DFT results

At the LAK on r²SCAN geometries level, a Ga atom (bonded to 4 O; 3.42 Å from the defect) at interstitial H (charge -1; as H on metal; nearest metals Zn at 1.7 Å, Zn at 1.8 Å, Zn at 2.7 Å, Zn at 3.1 Å and Zn at 3.2 Å) in In-Ga-Zn oxide (amorphous, 5:1:6 metal atomic ratio) (remark: such values missed their lab check; a learned potential made the glass; usually not the lowest form at this charge) shows a C_Q (e²qQ/h) of ⁷¹Ga of -10.3 MHz.
At the r2SCAN level, a Ga atom (bonded to 4 O; 3.89 Å from the defect) at interstitial H (charge -1; as H on metal; nearest metals Zn at 1.7 Å, In at 2.1 Å, Zn at 2.9 Å, Ga at 3.0 Å and In at 3.2 Å) in amorphous-phase InGaZnO$_4$ (remark: such values missed their lab check; a learned potential made the glass; usually not the lowest form at this charge; includes a lasting rearrangement of the glass) shows a C_Q (e²qQ/h) of ⁷¹Ga of 9.3 MHz and a η (EFG) of 0.81.
According to HSE06 on r²SCAN geometries, a Ga atom (bonded to 4 O; 2.62 Å from the defect) at interstitial H (charge +1; as a hydroxyl; nearest metals In at 2.5 Å, In at 2.6 Å, Ga at 2.6 Å, In at 2.6 Å and In at 2.7 Å) in a-In-Ga-O (cation ratio In:Ga = 2:1) (remark: such values missed their lab check; a learned potential made the glass) has a C_Q (e²qQ/h) of ⁷¹Ga of 38.5 MHz.
At the HSE06 on r²SCAN geometries level, a Ga atom (bonded to 5 O; 3.29 Å from the defect) at an O vacancy holding one H (charge +1; as H on metal; the missing O was bonded to 2 Ga and 2 Zn; nearest metals Ga at 1.9 Å, Zn at 2.0 Å, Zn at 2.3 Å, Ga at 2.4 Å and Ga at 3.2 Å) in a-Ga-Zn-O (cation ratio Ga:Zn = 5:1) (remark: such values missed their lab check; a learned potential made the glass) shows a C_Q (e²qQ/h) of ⁷¹Ga of -20.1 MHz.
At the LAK on r²SCAN geometries level, a Ga atom (with a share of the trapped electrons; neighbours O at 1.85, 1.92 and 1.97 Å; nearest metal Ga at 2.41 Å; 2.47 Å from the defect) at interstitial H (charge -1; as a hydroxyl; nearest metals Ga at 2.4 Å, Ga at 2.5 Å, Ga at 2.5 Å, Ga at 2.6 Å and Ga at 2.9 Å) in amorphous-phase Ga$_2$O$_3$ (remark: such values missed their lab check; a learned potential made the glass; metals trap two of the electrons, and in HSE06 such forms are almost never as stable as charge +1) shows a C_Q (e²qQ/h) of ⁷¹Ga of -31.7 MHz and a η (EFG) of 0.68.
According to LAK on r²SCAN geometries, a Ga atom (bonded to 4 O; 3.35 Å from the defect) at interstitial H (charge -1; as H on metal; nearest metals Ga at 1.6 Å, Ga at 2.2 Å, Ga at 3.2 Å, Ga at 3.3 Å and In at 3.4 Å) in In-Ga-Zn oxide (amorphous, 1:4:1 metal atomic ratio) (remark: such values missed their lab check; a learned potential made the glass; usually not the lowest form at this charge; includes a lasting rearrangement of the glass; the sign means little, as η is near 1) has a C_Q (e²qQ/h) of ⁷¹Ga of 7.7 MHz.
According to LAK on r²SCAN geometries, a Ga atom (bonded to 5 O at 1.88 to 2.08 Å) in In-Ga-Zn oxide (amorphous, 1:2:1 metal atomic ratio) (defect-free, quenched sample 4) (remark: such values missed their lab check; a learned potential made the glass) has a C_Q (e²qQ/h) of ⁷¹Ga of 10.7 MHz.
According to HSE06 on r²SCAN geometries, a Ga atom (bonded to 5 O; 3.41 Å from the defect) at interstitial H (charge -1; as H on metal; nearest metals Zn at 1.7 Å, In at 1.9 Å, In at 3.0 Å, In at 3.3 Å and Ga at 3.4 Å) in amorphous In-Ga-Zn oxide (In:Ga:Zn = 3:1:1) (remark: such values missed their lab check; a learned potential made the glass; usually not the lowest form at this charge; the sign means little, as η is near 1) has a C_Q (e²qQ/h) of ⁷¹Ga of -14.2 MHz.
At the r²SCAN with semicore states level, a Ga atom (bonded to 4 O at 1.83 to 1.86 Å) (the lower in coupling of 2 such) in In-Ga-Zn oxide (amorphous, 2:3:1 metal atomic ratio) (defect-free, quenched sample 1) (remark: such values missed their lab check; a learned potential made the glass) shows a C_Q (e²qQ/h) of ⁷¹Ga of -17.8 MHz.
According to LAK on r²SCAN geometries, a Ga atom (bonded to 4 O; 3.68 Å from the defect) at interstitial H (charge -1; as a hydroxyl; nearest metals Ga at 2.4 Å, Ga at 2.7 Å, In at 2.7 Å, Ga at 2.9 Å and Ga at 3.6 Å) in amorphous In-Ga oxide (In:Ga = 1:5) (remark: such values missed their lab check; a learned potential made the glass; metals trap two of the electrons, and in HSE06 such forms are almost never as stable as charge +1; includes a lasting rearrangement of the glass) has a C_Q (e²qQ/h) of ⁷¹Ga of 15.6 MHz.
At the HSE06 on r²SCAN geometries level, a Ga atom (bonded to 5 O at 1.93 to 2.00 Å) in In-Ga-Zn oxide (amorphous, 4:1:1 metal atomic ratio) (defect-free, quenched sample 1) (remark: such values missed their lab check; a learned potential made the glass) shows a C_Q (e²qQ/h) of ⁷¹Ga of 27.0 MHz.
According to r2SCAN, a Ga atom (bonded to 4 O; 2.80 Å from the defect) at interstitial H (charge -1; as H on metal; nearest metals In at 1.8 Å, In at 1.9 Å, Ga at 2.8 Å, In at 3.4 Å and Ga at 3.5 Å) in amorphous In-Ga-Zn oxide (In:Ga:Zn = 2:1:1) (remark: such values missed their lab check; a learned potential made the glass; usually not the lowest form at this charge) has a C_Q (e²qQ/h) of ⁷¹Ga of 18.2 MHz and a η (EFG) of 0.54.